- gas-phase reaction GaMe3 + H2O → GaMe2(OH) + CH4: transition-state theory on ωB97M(2)//PBE0-D3(BJ) (remark: not checked against measurements; the barrier from the reactants' complex may be much higher) log10 of the rate per molecule in s⁻¹ under 100 Pa of the co-reactant (200 °C) -2.9, log10 of the rate per molecule in s⁻¹ under 100 Pa of the co-reactant (300 °C) -1.9, log10 of the rate per molecule in s⁻¹ under 100 Pa of the co-reactant (400 °C) -1.2
- gas-phase reaction Mg(NMe2)2 + NH3 → Mg(NH2)(NMe2) + HNMe2: transition-state theory on ωB97M(2)//PBE0-D3(BJ) (remark: not checked against measurements; the saddle lies below the separated products; the reactants first form a complex; the barrier from the reactants' complex may be much higher) log10 of the rate per molecule in s⁻¹ under 100 Pa of the co-reactant (400 °C) 6.8
- gas-phase reaction Rh(iPr-amd)(CO)2 + H2 → RhH(CO)2 + HiPr-amd, iPr-amd: N,N'-diisopropylacetamidinato: transition-state theory on r2SCAN-D4//PBE0-D3(BJ) (remark: not checked against measurements; the saddle lies below the separated products; oxidative addition wasn't searched) log10 of the rate per molecule in s⁻¹ under 100 Pa of the co-reactant (200 °C) -5.2, log10 of the rate per molecule in s⁻¹ under 100 Pa of the co-reactant (300 °C) -3.6, log10 of the rate per molecule in s⁻¹ under 100 Pa of the co-reactant (400 °C) -2.5
- gas-phase reaction HfBr4 + NH3 → HfBr3(NH2) + HBr: transition-state theory on PBE0-D3(BJ) (remark: not checked against measurements; the saddle lies below the separated products; the barrier from the reactants' complex may be much higher) log10 of the rate per molecule in s⁻¹ under 100 Pa of the co-reactant (200 °C) -4.1, log10 of the rate per molecule in s⁻¹ under 100 Pa of the co-reactant (300 °C) -2.8, log10 of the rate per molecule in s⁻¹ under 100 Pa of the co-reactant (400 °C) -1.9
- gas-phase reaction Ga(dmap)3 + H2O → Ga(OH)(dmap)2 + Hdmap, dmap: 1-dimethylamino-2-propoxo: transition-state theory on ωB97M-V//PBE0-D3(BJ) (remark: not checked against measurements; the barrier from the reactants' complex may be much higher) log10 of the rate per molecule in s⁻¹ under 100 Pa of the co-reactant (200 °C) -0.5, log10 of the rate per molecule in s⁻¹ under 100 Pa of the co-reactant (300 °C) -0.2, log10 of the rate per molecule in s⁻¹ under 100 Pa of the co-reactant (400 °C) 0.1
- the gas-phase reaction Ir(acac)(chd) + H2 → IrH(chd) + Hacac, acac: acetylacetonato, chd: 1,3-cyclohexadiene: transition-state theory on ωB97M(2)//ωB97M-V (remark: not checked against measurements; the saddle lies below the separated products; oxidative addition wasn't searched) log10 of the rate per molecule in s⁻¹ under 100 Pa of the co-reactant (200 °C) -8.8, log10 of the rate per molecule in s⁻¹ under 100 Pa of the co-reactant (300 °C) -6.6, log10 of the rate per molecule in s⁻¹ under 100 Pa of the co-reactant (400 °C) -5.0
- gas-phase reaction TiF4 + H2 → TiHF3 + HF: transition-state theory on ωB97M-V//PBE0-D3(BJ) (remark: not checked against measurements; the saddle lies below the separated products) log10 of the rate per molecule in s⁻¹ under 100 Pa of the co-reactant (200 °C) -15.1, log10 of the rate per molecule in s⁻¹ under 100 Pa of the co-reactant (300 °C) -11.6, log10 of the rate per molecule in s⁻¹ under 100 Pa of the co-reactant (400 °C) -9.2
- gas-phase reaction Sc(OEt)3 + H2O → Sc(OH)(OEt)2 + EtOH: transition-state theory on CCSD(T)//PBE0-D3(BJ) (remark: not checked against measurements; the saddle lies below the separated products; the reactants first form a complex; the barrier from the reactants' complex may be much higher) log10 of the rate per molecule in s⁻¹ under 100 Pa of the co-reactant (400 °C) 6.8
- the gas-phase reaction AlMe2Cl + H2O → AlMeCl(OH) + CH4: transition-state theory on PBE0-D3(BJ) (remark: not checked against measurements; the reactants first form a complex; the barrier from the reactants' complex may be much higher) log10 of the rate per molecule in s⁻¹ under 100 Pa of the co-reactant (200 °C) 4.3, log10 of the rate per molecule in s⁻¹ under 100 Pa of the co-reactant (300 °C) 4.0, log10 of the rate per molecule in s⁻¹ under 100 Pa of the co-reactant (400 °C) 3.8
- gas-phase reaction Si(nPr)(OMe)3 + NH3 → Si(NH2)(OMe)3 + C3H8: transition-state theory on ωB97M-V//PBE0-D3(BJ) (remark: not checked against measurements; the barrier from the reactants' complex may be much higher) log10 of the rate per molecule in s⁻¹ under 100 Pa of the co-reactant (200 °C) -22.4, log10 of the rate per molecule in s⁻¹ under 100 Pa of the co-reactant (300 °C) -18.2, log10 of the rate per molecule in s⁻¹ under 100 Pa of the co-reactant (400 °C) -15.2
- gas-phase reaction ZnEt2 + H2O → ZnEt(OH) + C2H6: transition-state theory on CCSD(T)//PBE0-D3(BJ) (remark: not checked against measurements; the barrier from the reactants' complex may be much higher) log10 of the rate per molecule in s⁻¹ under 100 Pa of the co-reactant (200 °C) -5.7, log10 of the rate per molecule in s⁻¹ under 100 Pa of the co-reactant (300 °C) -4.3, log10 of the rate per molecule in s⁻¹ under 100 Pa of the co-reactant (400 °C) -3.2
- the gas-phase reaction Ir(C5Me5)(chd) + NH3 → Ir(NH2)(chd) + C5Me5H, chd: 1,3-cyclohexadiene: transition-state theory on ωB97M-V//PBE0-D3(BJ) (remark: not checked against measurements; the saddle lies below the separated products; the barrier from the reactants' complex may be much higher) log10 of the rate per molecule in s⁻¹ under 100 Pa of the co-reactant (200 °C) -19.7, log10 of the rate per molecule in s⁻¹ under 100 Pa of the co-reactant (300 °C) -15.9, log10 of the rate per molecule in s⁻¹ under 100 Pa of the co-reactant (400 °C) -13.2